Compound  Symmetry  Method  Result
InGaAl3N5  R3m  r2SCAN+rVV10  reciprocal of the direction-averaged inverse hole effective mass 0.705 m₀
LiZrRhPb intermetallic  F$\bar{4}$3m  PET-MAD-S 1.6 (machine-learned potential)  ΔE$_f$ -0.5 eV per atom